Simulation summary

According to r2SCAN with HSE06 band edges, the InP(110)–PdIn interface (remark: this method failed a lab check: a barrier's change between two contacts on one III–V crystal; this method failed a lab check: a barrier's change between two nitrides or other such compounds on Si or Ge) has a barrier height Φ_Bn of 0.42 eV and a barrier height Φ_Bp of 0.92 eV. At the r2SCAN with hybrid band edges level, amorphous Ti0.8Si0.2O1.71N0.19 on 4H-SiC (remark: a learned potential made the glass; this method failed a lab check: barrier for electrons) shows a conduction band discontinuity (Ti0.8Si0.2O1.71N0.19 relative to 4H-SiC) of -0.226 eV. According to r2SCAN+rVV10 with HSE06 band edges, Fm-3m Au(111) on P63mc CdBr2(0001) [4H polytype] (remark: this method failed a lab check: a barrier's change between two metals on one substrate) has a barrier height Φ_Bn of 0.72 eV and a barrier height Φ_Bp of 3.17 eV. At the r2SCAN+rVV10 with HSE06 band edges level, I41md TaAs(101) on P-31m InSiTe3(0001) (remark: this method failed a lab check: a barrier's change between two metals on one substrate) shows a barrier height Φ_Bn of 0.16 eV and a barrier height Φ_Bp of 0.71 eV.